Simulation summary

We ran hybrid DFT (HSE06) on an O vacancy with 2 neighboring O replaced by 2 N, near the a-Al2O3/a-InGaZnO4 interface (in the amorphous InGaZnO4, 0.2 Å away from interface 1) (remark: one site in one model; shallow levels aren't counted; involves a charge at which two N have bonded as N2 or its anion; the defect moves or rebonds away from this site; includes a wider rearrangement of the stack; its depth differs with its charge) and found that its stable charge with the Fermi level at the VBM of amorphous InGaZnO4 is 6 e and its stable charge with the Fermi level at the CBM of amorphous InGaZnO4 is 3 e.
When N_O+H near the a-SiO2/a-InGaZnO4 interface (model 2) (in the amorphous InGaZnO4, 1.5 Å away from interface 1) is calculated with hybrid DFT (HSE06) (remark: one site in one model; shallow levels aren't counted; the passivant doesn't stay bonded at the defect; a nearby site is lower; a lower state of another sort isn't counted; includes a wider rearrangement of the stack; a more oxidized form may be more stable; its depth differs with its charge), the stable charge with the Fermi level at the VBM of amorphous InGaZnO4 is 6 e.
When Sn on Ga's site with added F near the interface of amorphous HfO2 on amorphous InGaZnO4 (1.1 Å into the amorphous InGaZnO4 from interface 1) is calculated with HISS (remark: one site in one model; shallow levels aren't counted; the passivant doesn't stay bonded at the defect; includes a wider rearrangement of the stack), the stable charge with the Fermi level at the VBM of amorphous InGaZnO4 is 2 e and the stable charge with the Fermi level at the CBM of amorphous InGaZnO4 is 0.00 e.